Computed values

HfGaSbO6 (P42nm) by r2SCAN+rVV10 → heat of formation -2.5 eV per atom
TaAuSbS5 (Pm) by r2SCAN+rVV10 → heat of formation -0.4 eV per atom
SrCuO2 (Cmcm) by r2SCAN+U → heat of formation -2.0 eV per atom
HfAlC (P63/mmc) by DFT-r2SCAN → heat of formation -0.6 eV per atom
AuCuGeSe3 (P4/nmm) by r2SCAN+rVV10 → heat of formation -0.1 eV per atom
NiNb3Si2 (P42/mmc) by DFT-r2SCAN → heat of formation -0.5 eV per atom
NiSb3O6 (P-1) by r2SCAN+U+rVV10 → heat of formation -1.4 eV per atom
TiMn3N3 (P4/mmm) by DFT-r2SCAN → heat of formation -0.9 eV per atom
Cr25Ge3 (P-4m2) by DFT-r2SCAN → heat of formation 0.0 eV per atom
FeNbHf2 (R-3m) by DFT-r2SCAN → heat of formation 0.0 eV per atom
LuBa2O5 (P-1) by DFT-r2SCAN → heat of formation -2.7 eV per atom
SnYSr2N3 (P21/m) by DFT-r2SCAN → heat of formation -1.0 eV per atom
B2TeS2 (P2/m) by r2SCAN+rVV10 → heat of formation -0.4 eV per atom
GeSiSe4 (P-1) by r2SCAN+rVV10 → heat of formation -0.4 eV per atom
Mg4CuO5 (I4/mmm) by DFT-r2SCAN → heat of formation -2.5 eV per atom
ZnSr2GeS5 (P4/nmm) by DFT-r2SCAN → heat of formation -1.2 eV per atom
VRu2O4F2 (Pnnm) by r2SCAN+U → heat of formation -1.9 eV per atom
Sc2NiNa2O5 (R3m) by DFT-r2SCAN → heat of formation -2.7 eV per atom
Zn3Cu2Os (Cmmm) by DFT-r2SCAN → heat of formation 0.0 eV per atom
NbLuO3 (R-3) by DFT-r2SCAN → heat of formation -3.1 eV per atom
Sc3C4 (C2/m) by DFT-r2SCAN → heat of formation -0.6 eV per atom
HfInAuF6 (P-42m) by DFT-r2SCAN → heat of formation -2.9 eV per atom
V4GaO10 (C2/m) by DFT-r2SCAN → heat of formation -2.3 eV per atom
LaV3SiBi (Amm2) by DFT-r2SCAN → heat of formation -0.7 eV per atom